We ran r²SCAN on diffusion of interstitial iron in hexagonal TaN (P-62m) (remark: not checked against measurements; may not be converged with the cell's size; a lower path may be missing) and found that its solution energy at the highest saddle (against bulk Fe) is 8.33 eV.